When MgZn2BeO4 (space group I-42m) is calculated with r2SCAN, Reuss's bound at 300 K, the bulk modulus in the Reuss approximation at T = 300 K from the r2SCAN meta-GGA is 152.4 GPa.